Calculated properties

1. the reaction SiH2Cl2* → SiHCl2* + H* on Si-terminated NbSi2(10-12) precovered with 7.8 CH3 per nm², 1.53 nm² cell: RPBE//rev-vdW-DF2 (remark: the surface itself rearranges; the layer rearranges into a higher form than its reference, and a lower one may exist; may include a further rebuilding of the surface; the barrier may be far too high, as the top wasn't joined to the reactant; no saddle, as the path falls straight to the products) height of the proposed path's energy maximum above the individually adsorbed products 1.63 eV
2. surface reaction BH3_ads → BH2_ads + H_ads on Ir(211) with 3.7 × 10¹⁴ cm⁻² of preadsorbed B, 1.09 nm² cell: optB88-vdW//rev-vdW-DF2 (remark: the same calculation in rev-vdW-DF2 missed its lab check on clean surfaces' barriers; an adsorbed state may be short-lived; no saddle was found on the path; the top lies below the separated reactants or products) height of the proposed path's energy maximum above the individually adsorbed products -0.03 eV
3. Si3H8(ads) → SiH3SiH2SiH2(ads) + H(ads) on TaSi2(10-12) (Si termination, I precoverage 6.5 nm⁻²), 1.53 nm² cell: RPBE//rev-vdW-DF2 (remark: the surface itself rearranges; an adsorbed state may be short-lived; the search may have missed a lower arrangement of the layer; the barrier may be far too high, as the top wasn't joined to the reactant; no saddle, as the path falls straight to the products; further bonds break past the saddle) height of the proposed path's energy maximum above the individually adsorbed products 1.08 eV
4. decomposition of surface-bound O2 to 2 surface-bound oxygen atoms on Rh(211) already carrying 7.5 O per nm², 1.07 nm² cell: RPBE//rev-vdW-DF2 (remark: the layer rearranges into a higher form than its reference, and a lower one may exist; no saddle, as the path falls straight to the products) height of the proposed path's energy maximum above the individually adsorbed products 1.52 eV
5. surface reaction N2O_ads → NO_ads + N_ads on Mo(110) with 10.7 × 10¹⁴ cm⁻² of preadsorbed O, 1.12 nm² cell: r2SCAN+rVV10//rev-vdW-DF2 (remark: the same calculation in rev-vdW-DF2 missed its lab check on clean surfaces' barriers; the layer rearranges into a higher form than its reference, and a lower one may exist; the layer has a lower arrangement that the search missed; the barrier may be far too high, as the path may not begin at the reactant's lowest pose; the barrier may be far too high, as the top wasn't joined to the reactant; no saddle, as the path falls straight to the products) height of the proposed path's energy maximum above the individually adsorbed products 3.30 eV
6. reaction Si3H8* → SiH3SiH2* + SiH3* on Ni/Si-terminated NiSi(111) precovered with 1.9 Me-amd per nm², 1.54 nm² cell, Me-amd: N,N'-dimethylacetamidinate: optB88-vdW//rev-vdW-DF2 (remark: the same calculation in rev-vdW-DF2 missed its lab check on clean surfaces' barriers; the layer rearranges into a higher form than its reference, and a lower one may exist; the search may have missed a lower arrangement of the layer; the barrier may be far too high, as the top wasn't joined to the reactant; no saddle, as the path falls straight to the products) height of the proposed path's energy maximum above the individually adsorbed products 1.78 eV, apparent activation energy along the proposed path, relative to the reactant in the gas phase -0.11 eV
7. surface Si3H8 splitting into SiH3SiH2 and SiH3, all adsorbed, on Co/Si-terminated CoSi(100) precovered with 8.5 Cl per nm², 1.17 nm² cell: optB88-vdW//rev-vdW-DF2 (remark: the same calculation in rev-vdW-DF2 missed its lab check on clean surfaces' barriers; the surface itself rearranges; the layer rearranges into a higher form than its reference, and a lower one may exist; no saddle, and the path may rise further) height of the proposed path's energy maximum above the individually adsorbed products 1.10 eV